Calculated properties

## tavorite LiNiSO$_{4}$F, neutral oxygen vacancy defect (v$_{\mathrm{O}}$) (site 1 of 4), 32-atom cell
PBEsol results
theoretical E$_{LUMO}$ − E$_{HOMO}$: 0.798 eV

## wurtzite InAs (P63mc), Ge substituting for In, 1 in 18
HSE06 results
theoretical E$_{LUMO}$ − E$_{HOMO}$: 0.000 eV

## AuInTe₂ (Pbcn), neutral Te-on-Au antisite, 32-atom cell
r2SCAN+D3(BJ) results
theoretical E$_{LUMO}$ − E$_{HOMO}$: 0.000 eV

## alpha2-Ti$_{3}$Al, nickel substituting for titanium (Ni$_{\mathrm{Ti}}$), 1 in 18
LDA results
theoretical E$_{LUMO}$ − E$_{HOMO}$: 0.000 eV

## ThIn$_{2}$PbTe$_{4}$ (P2/m), zinc substituting for indium (Zn$_{\mathrm{In}}$) (site 1 of 2), 1 in 8
PBEsol results
theoretical E$_{LUMO}$ − E$_{HOMO}$: 0.000 eV

## Cd$_{2}$Hg$_{5}$Te$_{7}$ (I$\bar{4}$m2), neutral cadmium vacancy defect (v$_{\mathrm{Cd}}$), 28-atom cell
PBEsol results
theoretical E$_{LUMO}$ − E$_{HOMO}$: 0.000 eV

## SnPt2SSe5 (P3m1), neutral S vacancy, 36-atom cell
SCAN+rVV10 results
theoretical E$_{LUMO}$ − E$_{HOMO}$: 0.085 eV

## FeBi$_{2}$F$_{8}$ (C2/m)
HSE06 results
theoretical E$_{LUMO}$ − E$_{HOMO}$: 2.905 eV
highest spin moment of any atom: 3.569 μB

## Sb$_{2}$AsS$_{2}$ (C2/m), palladium substituting for sulfur (Pd$_{\mathrm{S}}$) (3-fold site), 1 in 12
rev-vdW-DF2 results
theoretical E$_{LUMO}$ − E$_{HOMO}$: 0.102 eV

## Rb2KMnF6 (I4/m), neutral F vacancy (6-fold site), 30-atom cell
HISS results
theoretical E$_{LUMO}$ − E$_{HOMO}$: 0.030 eV
net spin magnetic moment per cell: 13 μB
highest spin moment of any atom: 4.216 μB

## Fe$_{3}$GaSn$_{2}$ (P6/mmm)
vdW-DF2 results
theoretical E$_{LUMO}$ − E$_{HOMO}$: 0.000 eV

## Pb$_{3}$CdS$_{2}$Te$_{2}$ (Pm), indium substituting for lead (In$_{\mathrm{Pb}}$) (site 3 of 3), 16.7% In
LDA results
theoretical E$_{LUMO}$ − E$_{HOMO}$: 0.000 eV